DFT (PBEsol) gives Sc$_2$V [P-6m2] an a of 4.692 angstrom, a cell parameter along the c axis of 2.995 angstrom, a crystal density of 4.096 g/cm³, a mean distance to the closest neighbouring atom of 2.804 angstrom and a minimum interatomic distance of 2.709 angstrom.

DFT (PBE) predicts that a chlorine substitutional on oxygen (Cl$_{\mathrm{O}}$) (6-fold site) in MgNa$_6$O$_4$ [P6$_3$mc] (1/16 substitution) has an a of 7.856 angstrom, a cell parameter along the c axis of 5.992 angstrom, an average distance from the dopant atom to the nearest neighboring atom of 2.600 angstrom and a relative change in volume per atom of 5.757 %.